First-principles data

crystal & symmetry & case & method & remark & result \\
\hline
titanium nitride & Fm$\bar{3}$m, cubic & $\mathrm{P_{i}}$ migration, in its equilibrium configuration P kicks out a host N atom and occupies its site & r2SCAN+rVV10 + harmonic transition-state theory on rescaled r2SCAN geometries and vibrations & not checked against measurements; the small cell strains the interstitial, raising its energy; the small cell strains the saddle, raising its energy; a lower path may have been missed; most of the impurity would be trapped at vacancies, so a measured diffusivity would be lower & log10 of the diffusivity in m²/s (100 °C) -31.4; log10 of the diffusivity in m²/s (400 °C) -20.4; log10 of the diffusivity in m²/s (800 °C) -15.3; activation energy of diffusion (Arrhenius slope at 400 °C) 1.83 eV; log10 of the diffusion prefactor D0 in m²/s (400 °C) -6.7 \\
free-standing (001) slab of tetragonal (P42/nmc) HfO$_2$ with 6 cation layers & - & planes indexed in a 3.6 × 3.6 × 5.2 Å lattice, strained by +3% along both in-plane axes, bare surfaces & r2SCAN+rVV10 & the same calculation in HSE06 missed its lab check; it may have no barrier to the lower form; only metastable; the k-mesh can miss a band edge & ionisation energy (from the bulk band edge, mean of both faces) 7.70 eV \\
reaction Ni(CH2CHCH2)(Cp)* → Ni(cyclo[CCHCHCHCH])(CH2CHCH2)* + H* on Ni-terminated δ-Ni2Si(100) (axes b < a < c) precovered with 2.9 N(CH3)2 per nm² & - & 1.05 nm² surface supercell & harmonic transition-state theory on optB88-vdW//rev-vdW-DF2 & the same calculation in rev-vdW-DF2 missed its lab check on clean surfaces' barriers; the layer rearranges into a higher form than its reference, and a lower one may exist; an adsorbate's ring lies on the surface, and has nearly left its metal; may be too fast, as any rise to the separated fragments isn't counted & log10 of the forward rate constant in s⁻¹ (200 °C) 6.4; log10 of the forward rate constant in s⁻¹ (300 °C) 7.8; log10 of the forward rate constant in s⁻¹ (400 °C) 8.8 \\
a-In-Ga-O (cation ratio In:Ga = 1:5) & - & O atom (bonded to 1 In and 3 Ga; to 1 In and 2 Ga without the defect; 2.64 Å from the defect) at an O vacancy with two H 4.0 and 5.8 Å away (charge +2; as one H on metal and a hydroxyl; the missing O was bonded to 3 Ga; the metals nearest to the vacant site are Ga at 2.1 Å, Ga at 2.2 Å, Ga at 2.6 Å, Ga at 2.8 Å and Ga at 3.0 Å) & HSE06 on r2SCAN geometries & such values missed their lab check; a learned potential made the glass; includes a lasting rearrangement of the glass & quadrupole coupling C_Q of ¹⁷O 2.41 MHz \\
aqueous-phase Si–N bond cleavage of Si(OSiH$_3$)$_2$(NH$_2$)–NHSiH$_3$ (silicon oxynitride cluster) involving two HF & - & 3 additional explicit water molecules, 1 M preassociated etchant, associative pathway & ωB97M-V/C-PCM//B3LYP-D4 & this method missed its lab check & Gibbs energy of the product complex relative to the separated reactants (25 °C) -53.6 kJ/mol \\
breaking of the Si–N bond of SiF$_2$-NH by a water molecule with the aid of H$_3$PO$_4$ in aqueous medium (silicon nitride modeled as the ring cluster SiF$_2$NH(SiH$_2$NH)) & - & 3 added explicit waters, c(etchant) = 1 mol/L, along the associative path & ωB97M-V/SMD//B3LYP-D4 & this method missed its lab check & Gibbs energy of the reactant complex relative to the separated reactants (25 °C) 24.1 kJ/mol; Gibbs energy of the first transition state relative to the separated reactants (Si-O forms, 25 °C) 29.0 kJ/mol; Gibbs energy of the first intermediate relative to the separated reactants (adduct, 25 °C) 20.7 kJ/mol; Gibbs energy of the second transition state relative to the separated reactants (3 H transfers, 25 °C) 36.6 kJ/mol; Gibbs energy of the second intermediate relative to the separated reactants (adduct, 25 °C) -63.8 kJ/mol; Gibbs energy of the third transition state relative to the separated reactants (Si-O forms, 25 °C) -29.4 kJ/mol \\
the aqueous cleavage of the Hf-O bond of Hf(OH)3-OHf(OH)3 (a cluster model of HfO2) by HO2⁻ (keeping its O-O bond) & - & 3 further explicit waters, etchant at 1 mol/L, a path on which the metal first binds the new group & ωB97M-V/C-PCM//B3LYP-D4 & this method missed its lab check; in ωB97M-V/SMD it lies below a neighboring minimum, so is no barrier from that side; includes the metal's uptake of water; the metal may hold too few waters; forms with a further bridge, which can be much lower, were left out & Gibbs energy of the third transition state relative to the separated reactants (H transfer, 25 °C) -212.4 kJ/mol \\
GeH$_4$ on the Si$_{0.5}$Ge$_{0.5}$(100) surface bearing OH on Si and H on Ge of every dimer in the alternate-side configuration & - & molecularly adsorbed at 0.82 per nm² & ωB97M-V//r2SCAN+rVV10 & not checked against measurements; one random arrangement of the alloy & adsorption energy (negative if bound) -0.33 eV \\
HF attack on a GeH$_2$(SiH$_3$)-SiH$_3$ cluster representing SiGe with Ge–Si bond rupture in aqueous medium & - & direct reaction in 1 M etchant without forming an adduct, 4 extra explicit solvent waters & B3LYP-D4/C-PCM & this method missed its lab check; ωB97M-V's barriers for Ge and SiGe are far above those from measured etch rates & Gibbs energy rise at 25 °C (between the two points that set ωB97M-V's barrier) 180.1 kJ/mol \\
zinc-blende GaAs & F-43m & C on As's site next to Ga on As's site, in its lowest form at each charge & DFT-r2SCAN & the spin is unsure & relaxation volume (charge +1, Fermi level at the valence band top) -19.9 Å³; relaxation volume (charge +1, Fermi level at the conduction band bottom) -2.2 Å³; slope of the formation energy with tensile biaxial strain in the (001) plane (charge +1, Fermi level at the valence band top, minimum over orientations) 67 meV/%; slope of the formation energy with tensile biaxial strain in the (001) plane (charge +1, Fermi level at the valence band top, maximum over orientations) 122 meV/%; slope of the formation energy with tensile strain under uniaxial stress along [110] (charge +1, Fermi level at the valence band top, minimum over orientations) -19 meV/%; slope of the formation energy with tensile strain under uniaxial stress along [110] (charge +1, Fermi level at the valence band top, maximum over orientations) 84 meV/% \\
the reaction dmap* → CH3N(CH3)CH2C(CH3)O* + H* on Al/Cu-terminated η2-CuAl(001) (axes b < c < a) & - & dmap: 1-dimethylamino-2-propoxide & harmonic transition-state theory on rev-vdW-DF2 & this method missed its lab check on barriers & log10 of the forward rate constant in s⁻¹ (200 °C) -2.3; log10 of the forward rate constant in s⁻¹ (300 °C) 0.4; log10 of the forward rate constant in s⁻¹ (400 °C) 2.4; log10 of the backward rate constant in s⁻¹ (300 °C, per site at unit coverages) 1.8 \\
bare Ru(10-10) & - & ordered monolayer of the amine C6H7N (R-NH2 → RNH2*, R = phenyl), 4.36 molecules per nm², 2 per cell & rev-vdW-DF2 & - & mean number of bonds to the surface 1 per molecule; mean bond length from the molecule's N to the surface's Ru 2.23 Å \\